Simulation summary

Cs2KLaF6 (space group P21/c)
functional: r²SCAN shifted to the HSE06 gap
direct absorption onset at α = 1 μm⁻¹: 8.75 eV
theoretical optical absorption onset relative to Eg: 0.39 eV
direct absorption onset at α = 10 μm⁻¹: 9.31 eV
direct contribution to the absorption coefficient at 589 nm: 0.00 per μm
ideal PCE at 0.5 μm absorber thickness (direct transitions only): 0.0 %

CsK2Ca2Cl7 (space group I4/mmm)
functional: r²SCAN+rVV10 shifted to the HSE06 gap
direct absorption onset at α = 1 μm⁻¹: 6.53 eV
theoretical optical absorption onset relative to Eg: 0.17 eV
direct absorption onset at α = 10 μm⁻¹: 7.12 eV
direct contribution to the absorption coefficient at 589 nm: 0.00 per μm
ideal PCE at 0.5 μm absorber thickness (direct transitions only): 0.0 %

K3TiBr6 (space group P21/c)
functional: r²SCAN+U+rVV10 shifted to the HSE06 gap
direct absorption onset at α = 1 μm⁻¹: 2.77 eV
theoretical optical absorption onset relative to Eg: 0.05 eV
direct absorption onset at α = 10 μm⁻¹: 4.06 eV
direct contribution to the absorption coefficient at 589 nm: 0.00 per μm
ideal PCE at 0.5 μm absorber thickness (direct transitions only): 1.9 %

Na4OBr2 (space group I4/mmm)
functional: r²SCAN shifted to the HSE06 gap
direct absorption onset at α = 1 μm⁻¹: 3.51 eV
theoretical optical absorption onset relative to Eg: 0.05 eV
direct absorption onset at α = 10 μm⁻¹: 5.67 eV
direct contribution to the absorption coefficient at 589 nm: 0.00 per μm
ideal PCE at 0.5 μm absorber thickness (direct transitions only): 1.2 %

Pr2SiO4(CO3) (space group P-1)
functional: r²SCAN shifted to the HSE06 gap
remark: 4f levels left out
direct absorption onset at α = 1 μm⁻¹: 6.65 eV
theoretical optical absorption onset relative to Eg: 0.35 eV
direct absorption onset at α = 10 μm⁻¹: 7.35 eV
direct contribution to the absorption coefficient at 589 nm: 0.00 per μm
ideal PCE at 0.5 μm absorber thickness (direct transitions only): 0.0 %

YAgW2O8 (space group P2/c)
functional: r²SCAN shifted to the HSE06 gap
direct absorption onset at α = 1 μm⁻¹: 3.55 eV
theoretical optical absorption onset relative to Eg: 0.26 eV
direct absorption onset at α = 10 μm⁻¹: 3.78 eV
direct contribution to the absorption coefficient at 589 nm: 0.00 per μm
ideal PCE at 0.5 μm absorber thickness (direct transitions only): 1.0 %

FeMg30CaO32 (space group P4/mmm)
functional: r²SCAN+U shifted to the HSE06 gap
direct absorption onset at α = 1 μm⁻¹: 5.83 eV
theoretical optical absorption onset relative to Eg: 2.08 eV
direct absorption onset at α = 10 μm⁻¹: 6.32 eV
direct contribution to the absorption coefficient at 589 nm: 0.00 per μm
ideal PCE at 0.5 μm absorber thickness (direct transitions only): 0.0 %

Li3IO4 (space group Pmn2_1)
functional: r²SCAN shifted to the HSE06 gap
direct absorption onset at α = 1 μm⁻¹: 4.87 eV
theoretical optical absorption onset relative to Eg: 0.19 eV
direct absorption onset at α = 10 μm⁻¹: 4.89 eV
direct contribution to the absorption coefficient at 589 nm: 0.00 per μm
ideal PCE at 0.5 μm absorber thickness (direct transitions only): 0.0 %